PbGeP2 (space group I-42d) | LAK | formation energy: 0.06 eV per atom
Ti4CrFe3 (space group P4/mmm) | PET-OMat-S (machine-learned potential) (remark: without LO-TO splitting) | highest zone-center phonon frequency: 364 cm⁻¹
Ti2MnPt2CuSn2 (space group P-4m2) | DFT-r2SCAN (remark: doubtful) | elastic constant C13: 135.0 GPa | elastic constant C33: 168.1 GPa | elastic constant C44: 51.01 GPa | largest spin moment on one atom: 3.654 μB | Poisson's ratio (Hill average): 0.382 | longitudinal speed of sound in a polycrystal: 4.236 km/s
ferrocene (C10H10Fe) (space group P21/c), at 1 GPa | rVV10 | lowest optical phonon at the zone centre (negative if imaginary): 53.64 cm⁻¹
NaLiRaSnSe4 (space group I-4) | M06-2X | extinction coefficient at 589 nm: 0.000
Fe2Co2Si (space group R-3m) | DFT-r2SCAN | elastic constant C13: 100.9 GPa | elastic constant C33: 386.9 GPa | elastic constant C44: 92.81 GPa | largest spin moment on one atom: 2.775 μB | orbital moment of the most magnetic element: 0.040 μB | Poisson's ratio (Hill average): 0.276
YAu3B2 (space group P6/mmm) | r2SCAN+rVV10 | calculated band gap: 0.00 eV
ScPt5Pb2 (space group I4/mmm) | DFT-PBEsol | formation energy: -0.54 eV per atom
Ba2TlSbO6 (space group R-3) | AM05 | hole mass (harmonic mean over directions): 1.775 m_e
W2RuCo5 (space group Amm2), -1.5% uniaxial strain along [010] | DFT-r2SCAN | volume: 11.7 Å³ per atom
Ca2Zn4AlSn3 (space group C222) | HSEsol (remark: doubtful) | density of states within about 0.2 eV of the Fermi level: 0.184 states/eV per atom
CrS (space group P63/mmc) | DFT-r2SCAN (remark: not the ground state) | net magnetic moment: 1.99 μB per atom
BaMgAg2Nb2O8 (space group P-3) | WC | calculated band gap: 2.30 eV
WMo2S6, freestanding sheet | MS2 | ionization potential: 6.05 eV
BaBiO3 (space group P-1) | DFT-PBEsol | lattice constant a: 6.117 Å | lattice constant b: 6.119 Å | lattice constant c: 6.148 Å | density: 7.992 g/cm³ | mean distance to the nearest neighbour: 2.257 Å [experiment: BaBiO3 (orthorhombic): density 7.88 g/cm³]
NiLi8 (space group I4/mmm) | DFT-r2SCAN | density: 1.242 g/cm³ | mean distance from the Ni site to its 12 nearest neighbours: 2.745 Å